NbIr3Al2 (P4/mmm) | r2SCAN | mean Bader charge (Nb): 1.31 e | mean Bader charge (Ir): -1.96 e | mean Bader charge (Al): 2.28 e